Computed values

[HSE06 on r2SCAN geometries] amorphous InGaZnO4 of low density (4.75 g/cm³), O atom (neighbours Ga at 1.83 Å (which has 3 O), In at 2.06 Å (6 O), In at 2.13 Å (5 O); 2.73 Å from the defect) at an O vacancy holding two H (charge 0; as two H on metals; the missing O was bonded to 1 In, 1 Ga and 1 Zn; nearest metals Ga at 2.0 Å, Zn at 2.2 Å, In at 2.2 Å, Ga at 3.0 Å and Zn at 3.7 Å) (remark: such values missed their lab check; a learned potential made the glass): ¹⁷O quadrupole coupling constant (C_Q) = 4.95 MHz, EFG asymmetry parameter η = 0.46
[rev-vdW-DF2//r2SCAN+rVV10] OH-terminated amorphous SiO2 (4.1 OH nm⁻²), reaction O-H* + Ru(dmpd)2 → O-Ru(dmpd)* + Hdmpd (Ru(dmpd)2 = bis(2,4-dimethylpentadienyl)ruthenium), lateral cell area: 1.45 nm² (remark: r2SCAN+rVV10 missed its lab check on barriers; a higher saddle may lie on the way; a lower path may exist; one patch of a glass that a learned potential made; the saddle may be that of another motion; the slab has a lower form): energy barrier with respect to the adsorbed state = 1.32 eV, energy of the transition state with respect to the separated reactants = 0.18 eV
[RPBE] interstitial O at the asymmetric 86° grain boundary (8 -9 1 5)/(4 -3 -1 -15) in hcp Ru, site ranked 105 of 143 from the most stable by a learned potential, 0.97 solute atoms per nm² (remark: not checked against measurements): segregation energy relative to the most stable bulk Ru site (negative = bound) = -0.93 eV
[DFT-r2SCAN] amorphous indium-zinc oxide (5:1 In:Zn), O atom (bonded to 4 In; 3.67 Å from the defect) at interstitial H (charge -1; as a hydroxyl; nearest metals In at 2.5 Å, In at 2.6 Å, In at 2.6 Å, In at 2.7 Å and In at 3.0 Å) (remark: not checked against measurements; a learned potential made the glass; it may ionize in a larger cell; metals trap two of the electrons, and in HSE06 such forms are almost never as stable as charge +1; includes a lasting rearrangement of the glass; without the cell's charged background, about 0.2 eV higher per unit of positive charge; with the core hole its sign may differ): O 1s BE shift (initial state only) vs. mean O BE of the defect-free film = -0.14 eV, initial-state contribution to the O 1s binding energy shift, referenced to the same atom with no defect present = 0.00 eV
[rev-vdW-DF2] unmodified HfO2(-111) in the monoclinic phase, ordered monolayer of the phosphonic acid C11H23O3P (R-PO(OH)2 → RPO3H* + H*, R = undec-10-enyl, H* on a surface anion) (remark: not checked against measurements; a small difference, which magnifies errors; at one density or more, a proton has passed between the heads, so the equation gives their average form; at one density or more, protons moved, so the layer isn't quite the equation's product): differential reaction energy per molecule from 2.29 to 4.58 molecules/nm² (negative = favorable) = -2.4 eV
[HSE06 + Boltzmann transport with a constant mean free path] rock-salt LuBi in Fm-3m, r2SCAN structure (remark: the same calculation in r2SCAN missed its lab check; without dispersion, so weakly bound layers or chains may lie too far apart; the mean Hall coefficient's sign depends on the scattering that is assumed): ordinary low-field Hall coefficient R_H at 295 K (negative for electrons) = -12.0 ×10⁻¹⁰ m³/C
[RPBE//rev-vdW-DF2] reaction MoOCl4(g) + 4/3 CH3OH(g) → Mo(s) + 1/3 CO2(g) + CO(g) + 4 HCl(g) + 2/3 H2O(g) (remark: this method missed its lab check, putting depositions too far uphill): electronic energy change of the reaction, ΔE = 2.36 eV, reaction Gibbs energy at 200 °C with all gaseous species at partial pressures of 1 bar = -0.43 eV, reaction Gibbs energy at 300 °C with all gaseous species at partial pressures of 1 bar = -0.92 eV, reaction Gibbs energy at 400 °C with all gaseous species at partial pressures of 1 bar = -1.41 eV